DFT results

We ran HISS on Y6CoBr10(010) in P-1 (t_film = 8.0 Å) and found that its net magnetization is 0.06 Bohr magnetons per atom.

We ran r²SCAN+rVV10 on Mn6Co5Ni in Immm and found that its net magnetization is 2.10 Bohr magnetons per atom.

When Ti8Mn2Co3Rh3 in I4/mmm is calculated with MS0 (remark: doubtful), the net magnetization is 0.23 Bohr magnetons per atom.

When Co4NiCu(11-20) in P3m1 (t_film = 6.1 Å) is calculated with DFT-PBEsol, the net magnetization is 1.27 Bohr magnetons per atom.

We ran DFT-r2SCAN on Pt5NiCu4(110) in P4/mmm (t_film = 3.8 Å) and found that its net magnetization is 0.26 Bohr magnetons per atom.

We ran DFT-PBEsol on the (001) surface of K2OsBr6 in C2/m (11.9 Å film) and found that its net magnetization is 0.22 Bohr magnetons per atom.

We ran DFT-r2SCAN on RbErO2 in R-3m and found that its net magnetization is 0.75 Bohr magnetons per atom.

We ran DFT-HSE06 on Fe2Si in P-62m and found that its net magnetization is 1.52 Bohr magnetons per atom.

When Ru2Co4PtGeSi4 in I4mm is calculated with DFT-r2SCAN, the net magnetization is 0.29 Bohr magnetons per atom.

We ran DFT-PBEsol on the (11-20) surface of MnFe3Ni in R3m (7.3 Å film) (remark: doubtful) and found that its net magnetization is 1.28 Bohr magnetons per atom.

We ran DFT-PBEsol on GdCuGe(11-20) in P6_3/mmc (t_film = 4.2 Å) and found that its net magnetization is 2.34 Bohr magnetons per atom.

When the (110) surface of Cs2TlMnCl6 in Fm-3m (14.9 Å film) is calculated with DFT-PBEsol, the net magnetization is 0.40 Bohr magnetons per atom.

When rutile MoO2 in P42/mnm is calculated with DFT (LDA), the net magnetization is 0.50 Bohr magnetons per atom.

We ran DFT-r2SCAN on the (110) surface of K2NaCrH6 in Fm-3m (11.4 Å film) and found that its net magnetization is 0.30 Bohr magnetons per atom.

When Mn6SiGeC2 in I-42m is calculated with DFT-HSE06 (remark: doubtful), the net magnetization is 2.37 Bohr magnetons per atom.

When FeCo5Ni12(010) in Cmmm (t_film = 10.5 Å) is calculated with HSE12 (remark: doubtful: the cells may be in different spin or electronic states, so their differences needn't come from the stated change), the net magnetization is 1.34 Bohr magnetons per atom.

We ran HSEsol on the (110) surface of WCrFeAl in F-43m (6.2 Å film) and found that its net magnetization is 1.16 Bohr magnetons per atom.

We ran DFT-r2SCAN on CoNiAuCuN in Pmmm and found that its net magnetization is 0.38 Bohr magnetons per atom.

When PtPd4Ni4 in I4/mmm is calculated with DFT-HSE06, the net magnetization is 0.61 Bohr magnetons per atom.

When Y2FeC2(001) in C2/m (t_film = 16.9 Å) is calculated with DFT-PBEsol, the net magnetization is 0.20 Bohr magnetons per atom.

When CoCu3Al5(100) in I-4m2 (t_film = 4.0 Å) is calculated with DFT-HSE06, the net magnetization is 0.12 Bohr magnetons per atom.

We ran DFT-HSE06 on NiAsO4 in I4_1md and found that its net magnetization is 0.17 Bohr magnetons per atom.

When the (101) surface of TaMn5Al4 in P4/mmm (11.7 Å film) is calculated with DFT-r2SCAN, the net magnetization is 1.52 Bohr magnetons per atom.

We ran DFT-r2SCAN on FeNb2O6(001) in C2/m (t_film = 17.9 Å) and found that its net magnetization is 0.44 Bohr magnetons per atom.

We ran TM on Fe6NiPtN2 in Fm-3m and found that its net magnetization is 1.64 Bohr magnetons per atom.

When the (10-10) surface of Ti3Pd4In2 in P-3m1 (15.4 Å film) is calculated with DFT-r2SCAN, the net magnetization is 0.22 Bohr magnetons per atom.

We ran WC on VMn5Ga4 in P4/mmm (remark: doubtful) and found that its net magnetization is 0.85 Bohr magnetons per atom.

When BaNd2CoO5 in Immm is calculated with DFT-HSE06, the net magnetization is 1.00 Bohr magnetons per atom.

We ran DFT-PBEsol on the (100) surface of HfCo2Ga5 in I4/mmm (5.9 Å film) and found that its net magnetization is 0.13 Bohr magnetons per atom.

We ran DFT-PBEsol on the (11-20) surface of MnNi3Ga2 in P-3m1 (8.1 Å film) and found that its net magnetization is 0.70 Bohr magnetons per atom.

When Nb2Mn3Ge in P6_3/mmc is calculated with DFT-r2SCAN, the net magnetization is 0.72 Bohr magnetons per atom.

When Co2PtPd(110) in P4/mmm (t_film = 9.3 Å) is calculated with DFT-r2SCAN, the net magnetization is 1.22 Bohr magnetons per atom.